Formula; Symmetry; Theory; Electron band mass [mₑ]
FrRb₂TaTe₄; I4̄2m; r2SCAN; 0.81